Simulation summary

SrCa6Ir [C2/c] by DFT-r2SCAN -> minimum Ca–Ir interatomic distance 2.74 angstrom, minimum Sr–Ca interatomic distance 4.02 angstrom
Mg3GeTe4 [I-42m] by r2SCAN+rVV10 -> minimum Mg–Te interatomic distance 2.78 angstrom, minimum Ge–Te interatomic distance 2.90 angstrom
Ba6PdAg [P-31c] by DFT-r2SCAN -> minimum Ba–Pd interatomic distance 3.19 angstrom, minimum Ba–Ag interatomic distance 3.37 angstrom
Fe5ZnGa2 [I4/mmm] by DFT-r2SCAN -> shortest Fe–Fe bond length 2.58 angstrom, minimum Fe–Ga interatomic distance 2.58 angstrom, minimum Zn–Ga interatomic distance 2.58 angstrom